Task: estimate the rev-vdW-DF2 result for the band of the bend of OH bonded to Si (mixed with the Si-O stretch of OH bonded to Si; motion of the slab's own bonds; 2 modes per cell) at the reacting site before the step O-HfI3* + H2O → O-HfI2(OH)* + HI (earlier: HfI4 binds at O-H and loses I as HI) on α-cristobalite SiO2(101) with 4.9 single silanols per nm² (1.6 nm² cell) (remark: such values missed their lab check in r2SCAN+rVV10).
Answer: harmonic vibrational frequency (intensity-weighted average) 852 cm⁻¹